Calculated properties

## clean MgO(100) after replacing O with 2 Cl at 2.8 nm⁻², recoil ejection of Mg from the surface, one trajectory following a 11.14 eV push of Mg directly away from the surface along its normal, 1 Mg-O and 3 Mg-Cl bonds holding it, 0.40 Å beneath the uppermost atom, 1.41 nm² cell at 0 K
r2SCAN molecular dynamics results
magnetic moment within the Mg's atomic spheres (at 50.97 fs): 0.21 μB
magnetic moment within the Mg's atomic spheres (at 64.21 fs): 0.21 μB
magnetic moment within the Mg's atomic spheres (at 77.35 fs): 0.13 μB
magnetic moment within the Mg's atomic spheres (at 95.06 fs): 0.08 μB